transition-state theory on optB88-vdW//r2SCAN+rVV10 (no better than guessing on published processes) predicts that the initial uptake of RuO4 after the inhibitor N,N-dimethylaniline (100 Pa; a full layer wherever it stays) on bare TiN(100) versus amorphous Si3N4 with 4.3 NH2 and 4.3 NH per nm² (precursor at 10 Pa) (remark: r2SCAN+rVV10 missed its lab check on sticking probabilities; first steps on ideal surfaces, not a film's selectivity; one patch of a glass that a learned potential made; the slab has a lower form; this approach missed its lab check on selectivity) has a log10 of the uptake rate on TiN(100) over that on Si3N4 (150 °C) of 7.9 and a log10 of the uptake rate on TiN(100) over that on Si3N4 (250 °C) of 7.3.